Calculated properties

Formula  Symmetry  Theory  Remark  Energy of formation [eV per atom]
Hf-Ru-Ni-Al compound HfRuNiAl  #216  DFT (PBEsol)  -  -0.64
HfAlSi (hafnium aluminum silicide)  #189  optB88-vdW  doubtful: it includes the strain energy of another functional's geometry  -0.40
Si3Ge  #12  PBEsol+SOC  doubtful: it includes the strain energy of another functional's geometry  0.02
Sn2Ge4Si3C3  Cm  hybrid DFT (HSE06)  -  0.63
SrCa5Se6 (strontium calcium selenide)  #12  rSCAN  doubtful: it includes the strain energy of another functional's geometry  -2.31
Au-In-Sn compound Au2In3Sn  #115  DFT (PBEsol)  -  -0.24
RhPt2Sn  P4/mmm  PET-OMat-S (machine-learned potential)  -  -0.37
Sc4HfTiIn6  I4/mmm  PET-OMat-S (machine-learned potential)  -  -0.34
ScAuF4 (scandium gold fluoride)  #123  SevenNet-0 (machine-learned potential)  -  -2.56
BaAl2TiO6 (barium aluminum titanium oxide)  #148  WC  doubtful: it includes the strain energy of another functional's geometry  -3.05
BaCuSi2P3  #11  MACE-MPA-0 (machine-learned potential)  -  -0.45
RhSb (rhodium antimonide)  #198  PET-OMat-S (machine-learned potential)  -  -0.25
W-Ir-Rh compound W2IrRh5  #38  RPA@r2SCAN  -  -0.31
In6P3As2Sb  Pmm2  DFT-LDA  doubtful: it includes the strain energy of another functional's geometry  -0.17
HfAgSi  P-6m2  PBEsol+SOC  -  -0.33
BaGa3Si (barium gallium silicide)  #107  hybrid DFT (HSE06)  doubtful: it includes the strain energy of another functional's geometry  -0.39